First-principles data

DFT-r2SCAN run on Mn3Ta2Zr (P4/mmm, No. 123) finished: CIELAB lightness L* = 80, a* value = -1, CIELAB b* = -1, chroma (C*ab) = 1
DFT-r2SCAN run on In9Ni4Y11 (Cmmm, No. 65) finished: bare plasma frequency ωpl = 2.51 eV, r.m.s. Fermi speed = 3.32 ×10⁵ m/s, product of resistivity and mean free path = 28.8 ×10⁻¹⁶ Ω m², smallest intraband plasma frequency = 1.61 eV, maximum plasma frequency = 3.61 eV, ρλ along the most favorable axis = 14.9 ×10⁻¹⁶ Ω m²
DFT-HSE06 run on Rb4OF2 (Pbam) finished: theoretical Eg^dir = 3.09 eV, theoretical fundamental gap including spin–orbit effects = 2.96 eV
DFT-r2SCAN run on Sr3Pd2Ga9 (Immm) finished: volume per atom = 20.1 A^3/atom